DFT results

According to DFT-r2SCAN, the Σ3 (111)[1-10] symmetric tilt CSL boundary in CsCl-type RuAl with Ru substituted by S (substituting for Ru 1.2 Å from the boundary plane, one solute atom per 0.62 nm²) (remark: not checked against measurements) has an E_seg vs. substitutional solute in bulk RuAl (E_seg < 0: segregation favored) of -1.33 eV. According to DFT-r2SCAN, Cl substituting for Ru at the coincidence interface of RuAl(110) with Si-terminated 3C-SiC(111) (substituting on the most open Ru site, one solute atom per 1.64 nm², matched at 13:20 surface cells, rotated by 16.1°, SiC strained by 0.8% and -1.3%) (remark: not checked against measurements; an idealized interface, with no sites tried inside the SiC; the host has moments that may be an artifact) has an E_seg vs. substitutional solute in bulk RuAl (E_seg < 0: segregation favored) of -1.11 eV. According to RPBE, Si substituting for Ru at the metastable form of the coincidence interface of RuAl(110) with O-terminated α-quartz SiO2(0001) (one solute atom per 1.26 nm², matched at 10:6 surface cells, rotated by 0°, SiO2 strained by 1.1% and -1%) (remark: not checked against measurements; an idealized interface, with no sites tried inside the SiO2; the partner has distorted; the clean interface may be only metastable; the host has moments that may be an artifact; the interface was relaxed in a higher electronic state) has an E_seg,min (from a substitutional site in bulk RuAl, negative if bound) of -3.05 eV. At the DFT-PBEsol level, P substituting for Ru at the coincidence interface of RuAl(110) with Ti-terminated TiN(111) (one solute atom per 1.64 nm², matched at 13:21 surface cells, rotated by 11.3°, TiN strained by 1.7% and -1.2%) (remark: not checked against measurements; an idealized interface, with no sites tried inside the TiN; a lower, rearranged form isn't counted) shows an E_seg,min (from a substitutional site in bulk RuAl, negative if bound) of -0.87 eV. According to DFT-r2SCAN, S_Al at the RuAl(110)//Ti(0001) CSL interface (substituting on the most open Al site, one solute atom per 1.26 nm², matched at 10:18 surface cells, rotated by 5.3°, Ti strained by -2.2% and -4.2%) (remark: not checked against measurements; an idealized interface, with no sites tried inside the Ti) has an E_seg vs. substitutional solute in bulk RuAl (E_seg < 0: segregation favored) of -0.44 eV.